Simulation summary

Ge3Si3N8 in Pm, +3% [100] uniaxial strain by GLLB-SC (remark: doubtful) -> mh* (harmonic average over directions) 1.913 m_0